Compound & Space group & System & Functional & Remark & Result \\
\hline
Na/Ag co-doped Cu$_{2}$O (Na: 10^18.5 cm⁻³, Ag: 10^20.5 cm⁻³, growth temperature: 950 °C, anion share: 1) & - & - & our DFT code (r2SCAN) & - & acceptor ionisation energy 0.145 eV; log10 of the compensating charge density in e/cm³ 16.55 \\
Ba$_{2}$Si$_{5}$N$_{8}$ & Pmn2$_{1}$ & - & DFT-r2SCAN & - & density 4.63 g cm⁻³; energy above the convex hull of competing phases -18 meV per atom; cohesive energy (E$_{coh}$) 5.75 eV/atom \\
pyrochlore La$_{2}$Ce$_{2}$O$_{7}$ & - & - & DFT-r2SCAN & - & ΔE$_{f}$ -3.69 eV/atom \\
K$_{2}$Na$_{3}$La$_{3}$O$_{7}$ & P3m1 & - & DFT-r2SCAN & - & net magnetization 0.00 μB/atom \\
YPt$_{3}$S$_{4}$ & Pm$\bar{3}$n & (211) facet & r2SCAN+rVV10 & - & E$_{vac}$ − E$_{F}$ 4.97 eV \\
knock-on displacement of Cd in GaP at a strain of −1% & - & - & DFT-PBEsol & - & FP formation energy 4.40 eV \\
Si: the Si(001) surface with 1 C and 2 O added, structure 9d3507 & - & - & our DFT code (PBEsol) & - & E$_{rel}$ (start = 0) -1.43 eV \\
1-µm-thick GaAs layer doped at 2 × 10¹⁵ cm⁻³ & - & - & VASP (mBJ) & an upper limit & log₁₀ J$_{tun}$ at breakdown -20 A/cm² \\
YZrAs & P4/nmm & (001) facet & DFT-PBE & - & E$_{vac}$ − E$_{F}$ 2.59 eV \\
Ti$_{7}$N$_{8}$ & Fm$\bar{3}$m & compare: mixture & BEEF-vdW & - & BEEF-vdW formation energy -1.521 eV/atom; σ(ΔE$_{f}$) over the BEEF-vdW ensemble 0.224 eV/atom; spread of ΔE = E − E(competing-phase mixture) 32 meV per atom; ensemble fraction with E < E(competing-phase mixture) 30 % \\
β-NaFeO2-type ZnGeN$_{2}$ & - & (010) facet & r2SCAN+rVV10 & - & ionization potential (semilocal DFT) 6.35 eV; χ (semilocal DFT) 3.92 eV \\
Ni6SnGe3Si2 & Pmn21 & - & DFT-r2SCAN & - & average volume per atom 13.4 Å³/atom \\
UNi5 & F-43m & - & DFT-r2SCAN & - & net magnetization 0.02 μB/atom \\
Ag$_{2}$HfBr$_{6}$ & R$\bar{3}$ & (0001) facet & r2SCAN+D4 & - & surface energy σ 0.08 J m⁻² \\
Pt$_{3}$Ga/Re/Ru(0001) (ε = +2%, T = 250 °C) & - & - & VASP (RPBE) & - & E$_{exch}$ with layer 2 (minimum) 1.62 eV; adsorption energy per adsorbed CO -0.930 eV; CO–metal stretching vibration frequency in the atop geometry 438 cm^-1; C–O stretch frequency of on-top CO 2065 cm^-1 \\
dilute Zr in Al (550 °C, +1.5 GPa) & - & - & PBEsol energies in the five-frequency model & positive pressure is hydrostatic tension & Q (impurity diffusion) 1.82 eV \\
Mg2BeF6 & P-31m & - & DFT-r2SCAN & - & bulk modulus B 124 GPa \\
filled Re3B-type V$_{3}$PN & - & (130) facet & PET-MAD & - & E$_{ads}$(N$_{2}$, molecular) (MLIP energies and geometries) -0.55 eV \\
Pt$_{2}$InSn$_{2}$ & P6$_{3}$mc & - & DFT-r2SCAN & - & net magnetization 0.00 μB/atom \\
LiTh$_{2}$CCl$_{2}$ & P$\bar{3}$m1 & - & DFT-r2SCAN & - & average volume per atom 20.4 Å³/atom \\
skutterudite RhAs$_{3}$ & - & - & DFT-HSE06 & - & theoretical minimum direct energy gap 0.10 eV \\
CuBr–CuI alloy (50% CuI) with zinc and silver doping levels of 10^16.4 and 10^18.4 cm⁻³, respectively, grown at 200 °C (anion share 1, hydrogen pressure 10^−3 bar) and post-annealed at 200 °C & - & - & VASP (PBEsol with hybrid band edges) & hydrogen from H2 or its compound with the anion, whichever gives it the lower chemical potential & log10 of the hole concentration in cm⁻³ 18.18; log10 of the compensating charge density in e/cm³ 17.38 \\
BaSe & Pm$\bar{3}$m & - & the study of doping limits (r2SCAN+rVV10, against HSE06's band edges) & - & n-type doping limit below the conduction band minimum -0.36 eV; p-type pinning energy relative to the VBM -0.22 eV; larger of the n-type and p-type doping limits -0.22 eV \\
MgAlH$_{5}$ & C222$_{1}$ & - & DFT-HSE06 & - & theoretical band-gap energy 4.39 eV \\